{"compound": "tantalum carbosulfide (Ta2CS2)", "system": "freestanding sheet", "method": "HISS", "work function [eV]": 5.67}